Computed values

1. CaMgO₂ (space group R-3m, no. 166), ion: H, by: interstitial, directions: 1: a search for hops corrected in HSE06 (with a learned potential, which alone relaxed some or all structures) migration barrier for interstitial H along the easiest path, by HSE06 0.28 eV
2. Nb3GaSi5 (space group Cmcm): r²SCAN energy of formation -0.42 eV/atom
3. Cu₁₆AuB₁₅S₃₂ (space group P-4, no. 81): r2SCANh volume 14.4 Å³/atom
4. Ti₃Au₄N₂ (space group P-3m1, no. 164): GGA-PBEsol density 12.97 g/cm³, energy above competing phases 52 meV/atom, states at Fermi level 0.55 per eV per atom